{"compound": "RhFeTa₄", "system": "(101)-oriented film, about 8 Å thick, with Ru for the outermost Fe", "method": "r2SCAN", "average DOS within approximately ±0.2 eV of the Fermi level [states/eV per atom]": 1.067}
{"compound": "BiMg₄SbP₂O₁₂", "space_group": "Amm2", "method": "PBEsol", "remark": "doubtful", "directional harmonic mean hole mass ⟨1/mh*⟩⁻¹ [m_e]": 2.740}
{"compound": "Hf₂N₂O", "space_group": "P2₁/m", "method": "LDA", "remark": "doubtful: it includes the strain energy of another functional's geometry", "formation enthalpy [eV/atom]": -2.5}
{"compound": "PtPd2Cu9", "space_group": "P4/mmm", "system": "neutral Cu vacancy (site 4 of 4), 48-atom cell, from the pure elements", "method": "PBEsol", "formation energy E_f [eV]": 1.5}
{"compound": "Ti₃HfSi₂C₆", "space_group": "P3m1", "system": "Ta replacing Hf (TaHf), 1 in 4", "method": "mTASK", "total spin moment ms of the cell [Bohr magnetons]": 1, "largest single-site spin moment (m_max) [Bohr magnetons]": 0.119}
{"compound": "Ti₂HfGeO₈", "space_group": "Immm", "system": "(001) facet, 9.8 Å film", "method": "HSE06", "surface energy [J m-2]": 0.8}
{"compound": "Ru₅Nb₂Ta", "space_group": "Pbam", "system": "Ti replacing Ta (TiTa), 1 in 4", "method": "r2SCAN+SOC", "average DOS within approximately ±0.4 eV of the Fermi level [states/eV per atom]": 0.525}
{"compound": "PtPdLu₂Si₂", "space_group": "Pc", "method": "r2SCAN", "computed energy band gap [eV]": 0.0}